Computed values

With PBEsol, we obtain for a silicon-for-aluminum substitution (Si_{Al}) (site 2 of 3) in Ga5Al3Sb8 (Cm) (1-in-6 replacement) (remark: doubtful) a substitution energy of 1.13 eV.

With PET-MAD-S 1.6 (machine-learned potential), we obtain for a copper-for-iridium substitution (Cu_{Ir}) (next to 1 Cr and 11 Ir) in CrIr8 (I4/mmm) (1-in-24 replacement) a substitution energy of 0.61 eV.